Computed values

compound & symmetry & method & absorption cross section per unit volume of a small sphere in water from 400 to 700 nm [μm²/μm³] & absorption cross section per unit volume of a small sphere in water from 700 to 1350 nm [μm²/μm³] \\
\hline
SrAg3Ga3 & R-3m, no. 166 & DFT (r2SCAN) & 14 & 3.5 \\
Hf6CuTe2 & P-62m, no. 189 & DFT (r2SCAN) & 14 & 4.6 \\
Y3CTe2 & Immm, no. 71 & r2SCAN+rVV10 & 9.5 & 8.8 \\
Hf2Ru3Al & P4/mmm & DFT (r2SCAN) & 9.3 & 6.8 \\
NbPd6Au2 & P42/mnm & DFT (r2SCAN) & 10 & 3.4 \\
Heusler CuAuZn2 & Fm-3m & DFT (r2SCAN) & 24 & 0.56 \\
Zr5Rh4Pd & P4/mmm & DFT (r2SCAN) & 21 & 5.0 \\
La2PdPt3Al2 & P3m1, no. 156 & DFT (r2SCAN) & 20 & 6.5 \\
La4O3N & Pm-3m & DFT (r2SCAN) & 52 & 5.3 \\
Sc5MgAu4 & P4/mmm & DFT (r2SCAN) & 27 & 8.8 \\
ordered Ba0.25Ca0.75Zn & P4/mmm, no. 123 & DFT (r2SCAN) & 34 & 7.0 \\
Ca3MgAg4 & P4/mmm, no. 123 & DFT (r2SCAN) & 50 & 3.3 \\
Y2IrPd3Ga4 & P-4m2, no. 115 & DFT (r2SCAN) & 26 & 5.3 \\
Sc5Rh2Ga5 & Immm, no. 71 & DFT (r2SCAN) & 14 & 5.2 \\
Heusler Ni2MnGe & Fm-3m & DFT (r2SCAN) & 16 & 10 \\
La2NiAg3 & Pmm2, no. 25 & DFT (r2SCAN) & 25 & 5.4 \\